Simulation summary

## amorphous SiO₂ with 4.1 OH groups/nm², C atom (in C2H4; bonded to 2 H and C, and to O of the surface) of reacted C2H4 (inserted into a surface Si-O bond), adsorbate coverage of 0.69 per nm²
r2SCAN on r2SCAN+rVV10 geometries results
remark: one small patch, and a learned potential made the glass; the surface is metastable, as it has a lower form; other products may be lower
Bader atomic charge q(C) in the electronic ground state: 0.50 e
q_Bader(C) with the core hole (hole charge included): -0.57 e
core-hole-induced increase in the adsorbate's Bader electron count (overestimates CT): 0.64